Computed values

PBE0-D3(BJ)//ωB97X-D3(BJ) run on cleavage of the CoO–Cl bond in gas-phase CoOCl (remark: not checked against measurements) finished: energy required to break the bond at T = 0 K = 4.13 eV